{"formula": "Zr3PAs", "sg": "Cmcm", "xc": "DFT-HSE06", "N(E) within ~0.4 eV of E_F [states/eV per atom]": 0.401}